formula; symmetry; method; remark; top optical phonon [cm-1]
HgPb3SeTe3; R3m, no. 160; PET-OMat-S (machine-learned potential); without LO-TO splitting; 138